First-principles data

Calculations on Ni3Sb [I4/mmm] with hybrid DFT (HSE06) yield a heat of formation of -0.17 eV per atom. In experiments on Ni3Sb (δ, Pmmn), the formation enthalpy is -75.3 kJ/mol. With DFT-PBEsol, we obtain for ScLi3As2 [P-3m1] a heat of formation of -0.93 eV per atom. With DFT (r2SCAN), we obtain for Hg2Cd2Se3Te [P3m1] a heat of formation of -0.45 eV per atom. With DFT-PBEsol, we obtain for MnCu2SiSe4 [I-42m] a heat of formation of -0.29 eV per atom. With DFT (r2SCAN), we obtain for SnCuPdSc [F-43m] a heat of formation of -0.64 eV per atom. With LAK, we obtain for Re7Os [P-6m2] (remark: doubtful: it includes the strain energy of another functional's geometry) a heat of formation of -0.03 eV per atom. Calculations on Nb2TaCN2 [Cm] with hybrid DFT (HSE06) (remark: doubtful: it includes the strain energy of another functional's geometry) yield a heat of formation of -0.96 eV per atom. With MS-B86bl, we obtain for InZnPtBa [R3m] (remark: doubtful: it includes the strain energy of another functional's geometry) a heat of formation of -0.55 eV per atom. With hybrid DFT (HSE06), we obtain for Mo5WH6 [P-62m] a heat of formation of 0.05 eV per atom. With DFT (r2SCAN), we obtain for FeRb2Br4 [I4/mmm] (remark: not the ground state) a heat of formation of -1.56 eV per atom. Calculations on Rb2NaTeF [P4/mmm] with PBEsol+D3(BJ) yield a heat of formation of -1.66 eV per atom. Calculations on RhPt3 [P-6m2] with PET-OMat-S (machine-learned potential) yield a heat of formation of 0.02 eV per atom.